amorphous In-Ga-Zn-O (In:Ga:Zn = 3:1:2), H atom (neighbours In at 1.89 Å (which has 4 O), In at 1.91 Å (5 O); nearest O at 2.33 and 2.35 Å) at an O vacancy with one H 3.6 Å away (charge 0; as H on metal; the missing O was bonded to 3 In and 1 Ga; the metals nearest to the vacant site are Zn at 1.7 Å, Ga at 1.8 Å, In at 2.5 Å, Zn at 2.9 Å and Zn at 3.5 Å); HSE06 on r²SCAN geometries (remark: not checked against measurements; a learned potential made the glass; this form is never the stable one in HSE06); isotropic ¹H hyperfine coupling 17.2 MHz; principal ¹H hyperfine value (smallest in size) 16.4 MHz; principal ¹H hyperfine value (middle in size) 16.6 MHz; principal ¹H hyperfine value (largest in size) 18.5 MHz
diffusion of the pair of substitutional Mg and a vacancy on Ru sites in bulk CsCl-type RuAl; RPBE (remark: not checked against measurements); migration barrier 2.19 eV